With LAK on r2SCAN geometries, we obtain for a Zn atom (bonded to 5 O at 1.96 to 2.32 Å) in amorphous InGaZnO_x (In/Ga/Zn molar ratio 2/1/1) (no defects, quench #8) (remark: such values missed their lab check; a learned potential made the glass) a quadrupole coupling C_Q of ⁶⁷Zn of 30.4 MHz.

With optB88-vdW//rev-vdW-DF2, we obtain for the reaction (CH3)3CNH2* → CH3C(CH2)(CH3)NH2* + H* on Ir(111) precovered with 2.5 Me-amd per nm² (1.61 nm² cell, Me-amd: N,N'-dimethylacetamidinate) (remark: the same calculation in rev-vdW-DF2 missed its lab check on clean surfaces' barriers; any barrier to entering the layer is left out) an energy of the transition state relative to the gas-phase reactant of -0.25 eV.

With r²SCAN, we obtain for an O atom (bonded to 3 In and 1 Zn; 3.97 Å from the defect) at interstitial H (charge +1; as a hydroxyl; nearest metals Ga at 2.6 Å, In at 2.7 Å, In at 2.8 Å, In at 2.9 Å and Zn at 3.3 Å) in amorphous InGaZnO_x (In/Ga/Zn molar ratio 5/1/6) (remark: such values missed their lab check; a learned potential made the glass) a quadrupole coupling C_Q of ¹⁷O of 3.64 MHz and a field-gradient asymmetry η of 0.48.

Calculations on a Cd dopant on a Zr site (Cd_Zr) in monoclinic zirconia in P21/c (total magnetization (μB): 1 for q = +1, 0 for q = 0) with r²SCAN (remark: the same atoms are lower as another defect; the host also self-traps holes; such energies were too low in their lab check) yield a vertical photoionization energy (hole release from charge +1) of 1.07 eV.

Calculations on the reaction Hf(tfac)2* + Cl* + Htfac(g) → Hf(tfac)3* + HCl(g) (tfac = trifluoroacetylacetonate) at a top Hf atom (originally bonded to 4 O and 3 Cl) on m-HfO2(-111) chlorinated to 9.2 Cl per nm² (1.31 nm² slab cell) with RPBE//r2SCAN+rVV10 (remark: not checked against measurements; crowded by its periodic images; includes the strain of a crowded layer; may include a rearrangement of the surface) yield a reaction energy of the ligand's uptake of 1.68 eV.

Calculations on a pair of substitutional Mn and S atoms on the Cu sublattice of copper (Cu) in Fm-3m (cell with 108 lattice sites, actual separation 4.43 Å, nominal site separation 4.37 Å, 2 mutual host neighbours) with PBEsol on rescaled r2SCAN geometries (remark: the same calculation in r2SCAN missed its lab check on indium's pairs in Cu and Ag) yield a binding energy (positive if they attract) of 0.026 eV.

With HSE06-D3(BJ)//r2SCAN+rVV10, we obtain for the reaction SnCl2(g) + H* → SnHCl2* (insertion in a surface bond) at a surface Sn atom next to Ge on H-covered Ge(001)-2×1 (2.56 nm² cell) (remark: not checked against measurements) an adsorption energy before reaction (negative if bound) of -0.99 eV and a reaction energy (from the separated reactants to the product) of -1.04 eV.

Calculations on a neutral Te atom on As's site in clean InAs(110) surface (in-plane supercell area 1.57 nm²) with r2SCAN+rVV10 yield a mean length of the Te atom's bonds to the host (in the top atomic layer) of 2.87 Å, a mean length of the Te atom's bonds to the host (in the second atomic layer) of 2.89 Å, a mean length of the Te atom's bonds to the host (in the third atomic layer) of 2.90 Å, a mean length of the Te atom's bonds to the host (in the fourth atomic layer) of 2.88 Å and a mean length of the Te atom's bonds to the host (in the sixth atomic layer) of 2.88 Å.

With ωB97M-V/SMD//B3LYP-D4 with no outer waters, we obtain for [Rh(CH3N5)(OH)(H2O)4]2+ (solvent: water) (octahedral, singlet, ligand bound by 1 ring N, protonated at ring N; ligand, in any protonation state: 5-aminotetrazolate) an intrinsic atomic orbital charge on Rh of 1.35 e, an intrinsic atomic orbital charge on the 5-aminotetrazolate ligand of 0.30 e, a mean intrinsic atomic orbital charge per water ligand of 0.21 e, an intrinsic atomic orbital charge on the hydroxide ligand of -0.49 e and an intrinsic atomic orbital charge on the most positive H of 0.451 e.

With HSE06, we obtain for Pt on Si's site next to Sb on Si's site in diamond cubic Si in Fd-3m (charge 0, spin 1/2, about Cs symmetry, nucleus: Pt with 3 Si at 2.30 to 2.33 Å and 1 Sb at 2.55 Å, part of the defect and with the most spin) a net spin on the atom (in its Voronoi cell) of 0.238 electrons, a net s spin on the atom (in its PAW sphere) of -0.001 electrons, a net p spin on the atom (in its PAW sphere) of 0.028 electrons and a net d spin on the atom (in its PAW sphere) of 0.069 electrons.

Calculations on initially bare α-Al2O3(1-102), after replacing 4.1 O per nm² by 2 F each (1.22 nm² cell) with rev-vdW-DF2//r2SCAN+rVV10 (remark: a rebuilt layer, which a real surface needn't reach) yield a shift of the vacuum level from the unmodified surface (against the potential deep in the slab) of 1.48 eV.

With LC-ωPBE-D3(BJ)/SMD//B3LYP-D4, we obtain for the oxidation by aqueous H2O2 of the Si–Si bond in silicon modeled as a SiH(OH)2–SiH3 cluster (3 further explicit waters, etchant at 1 mol/L, a second alternative to the lowest path found, multistep oxidation) (remark: this method missed its lab check) a Gibbs energy barrier at 25 °C (largest rise from the reactants or any minimum reached first) of 121.1 kJ/mol.

Calculations on one H2 molecule in amorphous As2Se3 (at one cell's bottleneck, centred 1.98 Å from the nearest atom of the undisturbed glass, closest contact H to Se 2.56 Å) with r2SCAN+rVV10 (remark: not checked against measurements; a learned potential made the glass) yield a barrier to permeation (highest point of the easiest path through the glass, relative to the free gas) of 0.54 eV, a barrier to diffusion (highest point of the easiest path through the glass, relative to the lowest site) of 0.59 eV and a zero-point correction to the barrier to permeation of 0.10 eV.

Calculations on an ordered monolayer of the sulfonic acid C12H26O3S (R-SO3H → RSO3* + ½ H2, R = dodecyl) on adsorbate-free Ni(111) surface (coverage 4.81 molecules nm⁻², 1 per surface cell) with optB88-vdW on rev-vdW-DF2 geometries (remark: not checked against measurements) yield a reaction energy per molecule (from the uncoated surface and the gas, negative if favourable) of -2.57 eV.

Calculations on interstitial Cd (Cd_i) diffusion in diniobium nitride (Nb2N) in P-31m with r²SCAN yield a Bader charge of Cd (at the transition state) of -0.45 e, a magnetic moment of Cd (at the transition state) of 0 μB, a relaxation volume (at the transition state) of 20.0 Å³, a shortest Cd-Nb distance (at the transition state) of 2.37 Å and a shortest Cd-N distance (at the transition state) of 2.74 Å.

With r2SCAN+rVV10, we obtain for the band of the O-C stretch of CH3 bonded to O (mixed with the Si-O stretch of O bonded to C and Si; 3 modes per cell) at the reacting site after the step O-H* + Si(nPr)(OMe)3 → O-Si(OMe)3* + C3H8 on amorphous SiO2 with 4.1 OH per nm² (1.5 nm² cell) (remark: such values missed their lab check in r2SCAN+rVV10; one small patch, and a learned potential made the glass; the product may have lower forms) a harmonic wavenumber of the band's lowest mode of 1066 cm-1, a harmonic wavenumber of the band's highest mode of 1111 cm-1, a harmonic wavenumber (as seen by a field normal to the surface) of 1085 cm-1 and a harmonic wavenumber (as seen by a field parallel to the surface) of 1091 cm-1.